Computed values

Calculations on Ag3ScLa2 in P4/mmm (on the lattice of Ca2ScAg3) with DFT-PBEsol yield a ρλ figure of merit for c-axis transport of 15.81 10⁻¹⁶ Ω m².